Computed values

* non-crystalline In-Ga oxide of metal composition In:Ga = 1:2, O atom (bonded to 1 In and 2 Ga; 3.88 Å from the defect) (the lower in coupling of 2 such) at an O vacancy holding two H (charge +2; as one H on metal and a hydroxyl; the missing O was bonded to 2 Ga; nearest metals Ga at 1.8 Å, Ga at 2.0 Å, Ga at 2.7 Å, In at 3.3 Å and In at 3.5 Å): LAK on r2SCAN geometries (remark: such values missed their lab check; a learned potential made the glass) electric quadrupole coupling constant C_Q of the O-17 nucleus 4.65 MHz
* amorphous In-Ga-Zn oxide (In:Ga:Zn = 1:3:6), O atom (bonded to 3 Zn; 3.06 Å from the defect) at an O vacancy (charge +2; the missing O was bonded to 1 In and 3 Zn; nearest metals Zn at 2.0 Å, Zn at 2.0 Å, In at 2.4 Å, Zn at 2.5 Å and Zn at 2.9 Å): LAK on r2SCAN geometries (remark: such values missed their lab check; a learned potential made the glass) electric quadrupole coupling constant C_Q of the O-17 nucleus 3.44 MHz
* non-crystalline Ga-Zn oxide of metal composition Ga:Zn = 1:1, O atom (bonded to 2 Ga and 2 Zn; 3.03 Å from the defect) at an O vacancy (charge +2; the missing O was bonded to 1 Ga and 2 Zn; nearest metals Zn at 2.5 Å, Zn at 2.5 Å, Ga at 2.8 Å, Ga at 3.1 Å and Ga at 3.4 Å): HSE06 on r2SCAN geometries (remark: such values missed their lab check; a learned potential made the glass; includes a lasting rearrangement of the glass) electric quadrupole coupling constant C_Q of the O-17 nucleus 3.38 MHz
* amorphous In-Ga-Zn oxide (In:Ga:Zn = 3:1:1), O atom (bonded to 2 In and 1 Zn; 3.15 Å from the defect) at an O vacancy holding one H (charge -1; as H on metal; the missing O was bonded to 2 In and 2 Zn; nearest metals Zn at 1.7 Å, In at 1.9 Å, Zn at 2.2 Å, In at 2.4 Å and Zn at 3.3 Å): HSE06 on r2SCAN geometries (remark: such values missed their lab check; a learned potential made the glass; it may ionize in a larger cell; metals trap two of the electrons, and in HSE06 such forms are almost never as stable as charge +1) electric quadrupole coupling constant C_Q of the O-17 nucleus 4.76 MHz
* non-crystalline Ga$_2$O$_3$, O atom (bonded to 3 Ga; 2.67 Å from the defect) at an O vacancy holding one H (charge +1; as H on metal; the missing O was bonded to 3 Ga; nearest metals Ga at 1.8 Å, Ga at 2.2 Å, Ga at 2.3 Å, Ga at 3.1 Å and Ga at 3.6 Å): HSE06 on r2SCAN geometries (remark: such values missed their lab check; a learned potential made the glass) electric quadrupole coupling constant C_Q of the O-17 nucleus 5.92 MHz
* non-crystalline Ga-Zn oxide of metal composition Ga:Zn = 2:1, O atom (bonded to 1 Ga and 2 Zn; 3.90 Å from the defect) at interstitial H (charge -1; as H on metal; nearest metals Ga at 1.6 Å, Zn at 1.8 Å, Ga at 3.0 Å, Ga at 3.1 Å and Ga at 3.2 Å): HSE06 on r2SCAN geometries (remark: such values missed their lab check; a learned potential made the glass; usually not the lowest form at this charge; includes a lasting rearrangement of the glass) electric quadrupole coupling constant C_Q of the O-17 nucleus 3.97 MHz
* non-crystalline In-Zn oxide of metal composition In:Zn = 2:1, O atom (bonded to 3 In and 1 Zn at 1.98 to 2.11 Å), defect-free quenched configuration #7: HSE06 on r2SCAN geometries (remark: such values missed their lab check; a learned potential made the glass) electric quadrupole coupling constant C_Q of the O-17 nucleus 1.86 MHz
* amorphous In-Ga-Zn oxide (In:Ga:Zn = 2:1:3), O atom (bonded to 1 In, 1 Ga and 2 Zn; 3.21 Å from the defect) at an O vacancy (charge 0; the missing O was bonded to 2 In, 1 Ga and 1 Zn; nearest metals In at 2.3 Å, In at 2.4 Å, Zn at 2.5 Å, Ga at 3.0 Å and Zn at 3.2 Å): DFT-r2SCAN (remark: such values missed their lab check; a learned potential made the glass) electric quadrupole coupling constant C_Q of the O-17 nucleus -3.36 MHz, η (EFG) 0.34
* amorphous multicomponent oxide with In, Ga and Zn cations in a mole ratio of 10:1:1, O atom (bonded to 3 In; 2.82 Å from the defect) at an O vacancy (charge +2; the missing O was bonded to 3 In and 1 Ga; nearest metals Ga at 2.2 Å, In at 2.3 Å, In at 2.8 Å and Ga at 3.9 Å): LAK on r2SCAN geometries (remark: such values missed their lab check; a learned potential made the glass; includes a lasting rearrangement of the glass) electric quadrupole coupling constant C_Q of the O-17 nucleus -4.50 MHz
* amorphous multicomponent oxide with In, Ga and Zn cations in a mole ratio of 4:1:1, O atom (bonded to 2 In and 1 Ga; 4.00 Å from the defect) at an O vacancy holding one H (charge -1; as H on metal; the missing O was bonded to 4 In; nearest metals In at 1.9 Å, In at 1.9 Å, In at 2.2 Å, In at 2.7 Å and In at 3.9 Å): LAK on r2SCAN geometries (remark: such values missed their lab check; a learned potential made the glass; it may ionize in a larger cell; metals trap two of the electrons, and in HSE06 such forms are almost never as stable as charge +1) electric quadrupole coupling constant C_Q of the O-17 nucleus 2.99 MHz
* non-crystalline In-Ga oxide of metal composition In:Ga = 1:5, O atom (bonded to 3 Ga; 3.70 Å from the defect) at interstitial H (charge +1; as a hydroxyl; nearest metals Ga at 2.3 Å, Ga at 2.5 Å, Ga at 2.6 Å, Ga at 3.0 Å and Ga at 3.2 Å): HSE06 on r2SCAN geometries (remark: such values missed their lab check; a learned potential made the glass) electric quadrupole coupling constant C_Q of the O-17 nucleus 5.91 MHz
* non-crystalline In$_2$O$_3$, O atom (bonded to 3 In; 3.23 Å from the defect) at an O vacancy (charge 0; the missing O was bonded to 3 In; nearest metals In at 1.9 Å, In at 2.0 Å, In at 2.3 Å, In at 2.5 Å and In at 3.4 Å): HSE06 on r2SCAN geometries (remark: such values missed their lab check; a learned potential made the glass; it may ionize in a larger cell; includes a lasting rearrangement of the glass) electric quadrupole coupling constant C_Q of the O-17 nucleus 4.33 MHz
* low-density a-InGaZnO$_4$ (ρ = 4.75 g/cm³), O atom (bonded to 1 In and 3 Zn; 3.33 Å from the defect) at an O vacancy (charge +2; the missing O was bonded to 1 In and 3 Zn; nearest metals Zn at 2.0 Å, Zn at 2.5 Å, In at 2.5 Å, Zn at 2.9 Å and Zn at 3.2 Å): HSE06 on r2SCAN geometries (remark: such values missed their lab check; a learned potential made the glass) electric quadrupole coupling constant C_Q of the O-17 nucleus -1.24 MHz
* amorphous multicomponent oxide with In, Ga and Zn cations in a mole ratio of 1:2:1, O atom (bonded to 2 In, 1 Ga and 1 Zn; to 2 In and 1 Ga without the defect; 2.64 Å from the defect) at interstitial H (charge -1; as H on metal; nearest metals In at 1.7 Å, Ga at 2.5 Å, Ga at 3.1 Å, Ga at 3.1 Å and In at 3.2 Å): HSE06 on r2SCAN geometries (remark: such values missed their lab check; a learned potential made the glass; usually not the lowest form at this charge) electric quadrupole coupling constant C_Q of the O-17 nucleus 4.10 MHz
* non-crystalline Ga-Zn oxide of metal composition Ga:Zn = 1:2, O atom (bonded to 1 Ga and 3 Zn; 2.86 Å from the defect) at an O vacancy (charge 0; the missing O was bonded to 4 Zn; nearest metals Zn at 1.5 Å, Zn at 1.6 Å, Zn at 1.9 Å, Zn at 2.2 Å and Zn at 3.1 Å): DFT-r2SCAN (remark: such values missed their lab check; a learned potential made the glass) electric quadrupole coupling constant C_Q of the O-17 nucleus 5.40 MHz, η (EFG) 0.71
* non-crystalline In-Zn oxide of metal composition In:Zn = 1:1, O atom (bonded to 1 In and 2 Zn; 2.68 Å from the defect) at an O vacancy (charge +2; the missing O was bonded to 4 In; nearest metals In at 1.7 Å, In at 2.5 Å, In at 2.7 Å, In at 2.7 Å and Zn at 3.5 Å): HSE06 on r2SCAN geometries (remark: such values missed their lab check; a learned potential made the glass; the structure isn't a minimum in HSE06) electric quadrupole coupling constant C_Q of the O-17 nucleus 2.04 MHz